DFT results

crystal  space group  system  functional  remark  result
BaO3Sn  Pm-3m  cleavage fracture on (110) planes, cubic perovskite, a cut that splits one atomic plane's atoms between the two sides, O outermost on both sides  r2SCAN meta-GGA  not checked against measurements; may depend on the slab's thickness  relaxed work of separation W_sep in the 1×1 surface cell (both surfaces combined) 2.88 J m-2
bare Cu(111) slab  -  C atom (in C3H9Si; bonded to 3 H and Si; one of 3 alike) of the adsorbed product of the step SiHMe3 → SiMe3* + H*, adsorbate coverage of 1.14 per nm²  r²SCAN on r²SCAN+rVV10 geometries  the product may have lower forms  Q_Bader of C (ground state) -0.72 e; QTAIM charge of C in the presence of the core hole, including the hole's charge -1.39 e; gain in QTAIM electron population of the adsorbate due to the core hole (exaggerates the charge transfer) 0.48
Rh  Fm-3m  Rh-site V impurity at the edge dislocation (b = 1/2⟨110⟩), 1/2⟨110⟩(111) slip system, dislocation line along ⟨112⟩, one defect every 9.3 Å along the dislocation  DFT (PBEsol)  the same calculation in r2SCAN missed its lab check in other metals  Eb to the dislocation, positive if attractive 0.17 eV
cubic Y2O3  Ia-3  Bi on Y's site, on the Y site with 6 O neighbours at a mean 2.28 Å, net spin 0 μB at charge +2 and 1 μB at charge +1  HISS  one charge is never the lowest (negative U); the host also self-traps holes; such values missed their lab check  spectral width of the emission at T = 0 K (h⁺ capture, initial q = +1) 0.66 eV
wurtzite GaN with Zn on 25% of the cation sites and Sn on 25% of the cation sites  -  stress-free, one quasi-random Ga24Zn12Sn12N48 cell  HSE06 on r²SCAN+rVV10 geometries  this method missed its lab check  theoretical energy band gap (counting any defect levels) 1.2 eV
Co-substituted ZnO in the layered hexagonal phase, kept flat, with Co at 4.17% cation-site occupancy  -  unstressed, disorder represented by a single Zn46Co2O48 quasirandom cell  r2SCAN meta-GGA  not checked against measurements  a-axis lattice constant 3.419 Å; lattice parameter c 4.468 Å
gaseous BMe2(dmp)⁺  -  doublet, cation of: (3-dimethylaminopropyl)dimethylborane  ωB97X-D3(BJ)  -  shortest B–C bond length (central atom to ligand) 1.574 Å; longest B(center)–C(ligand) distance 2.206 Å; B-N internuclear distance 1.605 Å; minimum C-B-C angle 100 °; largest C–B–C bond angle 121 °; smallest ∠(C–B–N) 93 °
Si(110) with adsorbed H covering the rest of the surface  -  band of the umbrella of SiH3 bonded to Ge (mixed with the umbrella of SiH3 bonded to Si; one mode per cell) at the reacting site after the step Si2H6(g) → SiH3* + SiH3* (at two bonded surface atoms (bare Si and bare Ge)), lateral cell size 1.3 nm²  rev-vdW-DF2  the product may have lower forms  harmonic normal-mode frequency 824 cm-1
adsorbate-free Pt(111) surface  -  ordered monolayer of the alkyne C8H6 (R-C≡CH → RCC* + ½ H2, R = phenyl), molecular coverage 4.28 nm⁻², 2 per periodic cell  rev-vdW-DF2  this kind of calculation missed its lab check; such tilts were far too large  mean polar angle of the tail axes w.r.t. the surface normal 20.5 °
surface of amorphous Al2O3, initially clean, on which O atoms at an areal density of 5.4 nm⁻² have each been replaced with 2 Br  -  reaction O(surface) + Br2(g) → 2 Br(surface) + 1/2 O2(g), lateral cell area of 1.11 nm²  r²SCAN+rVV10  not checked against measurements; a rebuilt layer, which a real surface needn't reach; one patch of a glass that a learned potential made; the slab may be too thin  integral reaction energy at this coverage, averaged from zero coverage 0.73 eV
amorphous In-Ga-Zn oxide (In:Ga:Zn = 1:3:6)  -  Ga atom (bonded to 4 O; 3.56 Å from the defect) at an O vacancy (charge +2; the missing O was bonded to 1 Ga and 3 Zn; nearest metals Ga at 2.0 Å, Zn at 2.1 Å, Zn at 2.7 Å, Zn at 2.8 Å and Ga at 3.4 Å)  r2SCAN meta-GGA  not checked against measurements; a learned potential made the glass; without the cell's charged background, about 0.2 eV higher per unit of positive charge; with the core hole its sign may differ  initial-state ΔBE(Ga 1s) vs. the Ga mean in the defect-free film -0.10 eV; change in the atom's initial-state Ga 1s binding energy on introducing the defect -0.02 eV
O-doped InN (P63mc, 1.39% of N sites substituted, 4.5×10²⁰ cm⁻³)  -  neutral dopants on a regular lattice, r2SCAN cell of the dopant-free crystal, SOC off  r2SCAN meta-GGA  the same calculation in HSE06 missed its lab check  shift of the absorption edge to higher energy in the dopant-free host with the same number of extra electrons in jellium 1.351 eV; electron optical mass in the jellium-doped pure host at equal carrier density 0.334 m_e; unscreened plasma energy Ep of the undoped host with an equal conduction-electron density on a uniform positive background 1.36 eV
HfO4Si  I41/amd  substitutional Sn on the Hf site, spin state with total moment 0 μB for defect charge 0 and 1 μB for defect charge -1  r²SCAN + one-dimensional multiphonon theory with HSE06 coupling  one charge is never the lowest (negative U); from an extrapolated curve; such values missed their lab check badly, and real capture can be far faster  direct multiphonon electron capture cross-section at 300 K, charge state 0 1.6e-15 cm²
BCl3 on the α-cristobalite SiO2(101) facet with 4.9 OCH3 moieties per nm²  -  not dissociated, surface concentration 0.61E14 cm-2  r²SCAN+rVV10  not checked against measurements; distant slab atoms move, so it may depend on the cell's size; at best metastable, as a reacted form is lower in r2SCAN+rVV10  Ead (negative values indicate attraction to the surface) -0.62 eV
NW  Pm-3m  substitutional K on the W site, rich limits from the elemental reference phases or the onset of spontaneous vacancy formation, neglecting secondary compound phases  r2SCAN meta-GGA  not checked against measurements  solution energy of K under W-rich conditions, relative to bulk K 7.59 eV; solution energy of K under N-rich conditions, relative to bulk K 6.63 eV
amorphous Ga-Zn mixed oxide with a molar Ga-to-Zn ratio of 5:1  -  Ga atom (bonded to 4 O; 3.74 Å from the defect) at interstitial H (charge -1; as H on metal; nearest metals Zn at 1.7 Å, Ga at 1.7 Å, Ga at 2.6 Å, Ga at 2.6 Å and Ga at 3.3 Å)  LAK on r²SCAN geometries  such values missed their lab check; a learned potential made the glass; usually not the lowest form at this charge  C_Q (e²qQ/h) of ⁷¹Ga 31.4 MHz